| crystal | symmetry | system | theory | remark | result |
|---|---|---|---|---|---|
| silver tetracyanoborate | P-43m, No. 215 | tungsten-on-silver substitution, 1 in 4 | DD-RSH-CAM | - | theoretical maximum gap around the Fermi energy 3.362 eV; total spin magnetic moment of the cell 1 Bohr magnetons; max. atomic spin moment m_s 0.213 Bohr magnetons |
| RbC | Pnma, No. 62 | neutral carbon-site vacancy (5-fold site), 32-atom cell | HSE06 | - | theoretical maximum gap around the Fermi energy 1.616 eV; theoretical electronic gap between occupied and empty levels 1.616 eV; total spin magnetic moment of the cell 2 Bohr magnetons |
| ScNiCu | I4mm | - | HSE06 | - | DOS within ~0.4 eV of E_F 0.492 states/eV per atom |
| HfFe4Al | F-43m, No. 216 | neutral iron-site vacancy, 24-atom cell | r2SCAN | - | DOS within ~0.4 eV of E_F 0.709 states/eV per atom; degree of spin polarisation around E_F -31.64 %; total spin magnetic moment of the cell 30.86 Bohr magnetons; max. atomic spin moment m_s 2.528 Bohr magnetons |
| CoNi2Cu2Al5 (110) surface | P4mm, No. 99 | 8.2 Å film | optPBE-vdW | - | theoretical E_gap 0.00 eV |
| Au2AgPd7Sn2 | Cm, No. 8 | - | PBEsol | - | mean Ag–neighbor distance (12 nearest neighbors) 2.845 Å; mean Pd–neighbor distance (12 nearest neighbors) 2.835 Å |
| Al5Ge | Cmmm, No. 65 | neutral boron interstitial, 36-atom cell, Ge-rich | OFR2 | doubtful: it includes the strain energy of another functional's geometry | E_f 0.96 eV |
| lakargiite (calcium zirconium trioxide) | - | gold-on-zirconium substitution, 1 in 8 | r²SCAN+D3(BJ)-ATM | doubtful: it includes the strain energy of another functional's geometry | energy of substitution 12.02 eV |